Task: estimate the r2SCAN+D4 result for bismuth antimonide (No. 36).
Answer: E_f 0.02 eV per atom

Q: What does r2SCAN+rVV10 give for cesium iron oxide (Cs5FeO4) (No. 36) (remark: the magnetic order is undecided)?
A: The largest atomic magnetic moment is 3.57 μ_B, the magnetic polarization J is 0.00 T and the ferromagnetic stabilization energy relative to the lowest competing magnetic order is 0.0 meV per magnetic atom.

Task: estimate the r2SCAN+U result for KMn3O6 (Cm).
Answer: calculated direct band gap 1.36 eV

Task: estimate the r2SCAN result for calcium lead molybdenum oxide (Ca2PbMoO6) (No. 63).
Answer: volumetric mass density 4.48 g/cm^3, E_compound − E_competing phases 70 meV/atom and cohesive energy per atom 5.44 eV per atom

Task: estimate the PBE result for BaNaO4P (No. 156).
Answer: volumetric mass density 4.14 g/cm^3, E_compound − E_competing phases -8 meV/atom and cohesive energy per atom 5.32 eV per atom
Experimentally, BaNaO4P (phase not stated) has a density of 4.27 g/cm³ (Eu-doped).

Q: What does r2SCAN give for yttrium copper aluminum oxide (YCu3Al4O12) (No. 204)?
A: The compression modulus is 234 GPa.

Task: estimate the r2SCAN result for GeLa3P2Pd3 (No. 194).
Answer: volumetric mass density 7.37 g/cm^3, E_compound − E_competing phases 2 meV/atom, cohesive energy per atom 5.16 eV per atom and DOS at EF 0.19 per eV per atom

Q: What does r2SCAN+U give for potassium iron oxide (KFe4O7) (No. 149)?
A: The calculated E_gap is 0.00 eV.

Task: estimate the derived from r2SCAN and from the RPA on formation and cohesion (on PBEsol's orbitals) result for rock-salt scandium nitride (No. 225).
Answer: formation energy difference (RPA − DFT) 0.12 eV per atom

Q: What does r2SCAN+rVV10 with independent particles and HSE06's gap, at long wavelengths give for zirconium tin selenide (ZrSnSe3) (No. 62) (gap: HSE06, wavelength: 589, thickness: 500)?
A: The n(0) (IPA) is 3.17 and the static birefringence Δn (IPA) is 0.145.

Q: What does r2SCAN give for rubidium tetrafluoroborate (No. 160)?
A: The total magnetic moment per atom is 0.00 μB per atom.

Task: estimate the r2SCAN result for CrKLaO6Ru (No. 216).
Answer: atomic volume 11.6 Å³ per atom